First-principles data

1. PdSnSe3, free-standing 2D crystal: HSE06 work function 5.18 eV
2. PdAuSb2 (10-10) [P-3m1, #164], 3.7 Å film: HSE06 calculated band gap 0.00 eV
3. Sr2Ga2Ge (010) [C2/m, #12], 4.2 Å film: HSE06 calculated band gap 0.00 eV
4. Pd6Bi5AsSb2 [P1, #1], middle pair: MS-B86bl (remark: doubtful: it includes the strain energy of another functional's geometry) interaction energy of the pair (negative for attraction) -0.122 eV
5. Ag2CdGeSeTe3 [Ama2]: PBEsol volume 29.7 Å³ per atom
6. IrCuZn6 [Pmm2, #25]: LDA density of states within about 0.4 eV of the Fermi level 0.291 states/eV per atom
7. Ti3IrO [I4/mcm], Sb substituting for Ir, 1 in 8: r2SCAN+rVV10 substitution energy 1.34 eV
8. corundum-type vanadium sesquioxide [R-3c, #167], H substituting for O, 16.7% H: r2SCAN spin polarisation near the Fermi level 97.16 %, net spin moment of the cell 9 μB, largest spin moment on one atom 1.875 μB
9. AuAg5 [P4/mmm, #123]: r2SCAN lattice constant a 2.889 Å, lattice constant c 12.44 Å, density 11.78 g/cm³, mean distance to the nearest neighbour 2.889 Å, shortest distance between two atoms 2.889 Å
10. Sc2BiSbTe6 [Pm, #6]: SevenNet-0+D3(BJ) (machine-learned potential) lowest optical phonon at the zone centre (negative if imaginary) 38.28 cm⁻¹
11. CaBiSbO6 [P312, #149]: LDA calculated band gap 1.17 eV
12. Y3ZnGa3Ge2 [P-62m, #189]: PBEsol (remark: without LO-TO splitting) highest zone-center phonon 210 cm⁻¹
13. ordered Ge0.75Si0.25C [Cm, #8]: MACE-MPA-0 (machine-learned potential) formation energy 0.67 eV per atom
14. ordered Sn0.5Ge0.5Se0.5Te0.5 (010) [R3m, #160], 8.3 Å film: HSE06 calculated smallest direct gap 1.132 eV
15. LaGa3 [P6_3/mmc, #194], Si substituting for Ga, 1 in 18: r2SCAN+SOC density of states within about 0.4 eV of the Fermi level 0.274 states/eV per atom
16. Cs2WSBr5 [I4mm, #107]: r2SCAN (remark: doubtful: the average over energy may be far from the value at the Fermi level itself, and can even change the other way) density of states within about 0.4 eV of the Fermi level 0.342 states/eV per atom
17. SnGeO3 [R-3, #148]: r2SCANh onset of strong absorption (10 per μm) 4.004 eV, reflectance at 589 nm 12.41 %, refractive index at 589 nm 2.088, extinction coefficient at 589 nm 0.000, refractive index at 193 nm 1.876, extinction coefficient at 193 nm 0.829
18. hexagonal close-packed aluminum: r2SCAN+SOC density of states within about 0.4 eV of the Fermi level 0.404 states/eV per atom
19. SnTiO3 [P21/m], (010) surface, 7.5 Å film: r2SCAN+rVV10 ionization energy 6.10 eV
20. Ti2MoP2 [P4/mbm]: BLYP calculated band gap 0.00 eV
21. 3R-ScAgO2 (11-20), 8.0 Å film: HSE06 surface energy 1.07 J/m²
22. Fe2Pt2Ni3 (001) [I4/mmm, #139], 12.4 Å film: BLYP+SOC calculated band gap 0.00 eV
23. ordered PbSnTe1.5S0.5 [P4/mmm, #123]: MS1 (remark: doubtful: the cell and its end members may not have kept one structure) energy of mixing from PbSnS2 and PbSnTe2 in the P4/mmm structure 60.09 meV/atom
24. CdHg3STe3 [R3m]: r2SCAN lattice constant a 9.041 Å, lattice constant c 11.14 Å
25. Sc2CoSiGe (001) [C2/m, #12], 8.3 Å film: r2SCAN+rVV10 density of states within about 0.2 eV of the Fermi level 0.516 states/eV per atom
26. Ni3Sn (100) [I4/mmm, #139], 7.5 Å film: LDA (remark: doubtful: it includes the strain energy of another functional's geometry) surface energy 2.11 J/m²
27. Y5Sn3 [P6_3/mcm, #193], La substituting for Y (15-fold site), 1 in 20: HSEsol density of states within about 0.4 eV of the Fermi level 0.480 states/eV per atom
28. Y4Ag [I4/m, #87], neutral Ag monovacancy, 25-atom cell: PBEsol density of states within about 0.4 eV of the Fermi level 1.352 states/eV per atom
29. Ga4AlAs3Sb2 [R3m], (11-20) surface, 8.3 Å film: r2SCAN electron affinity 3.96 eV
30. Zr5Co2Ga [I4/mcm], Zn substituting for Ga, 1 in 4: vdW-DF-C09 (remark: doubtful: it includes the strain energy of another functional's geometry) substitution energy 0.77 eV
31. ScSbTe3 (010) [Pnma, #62], 4.2 Å film: r2SCAN calculated band gap 1.25 eV
32. TiWSi4 (001) [C2/m, #12], 14.1 Å film: PBEsol work function 4.66 eV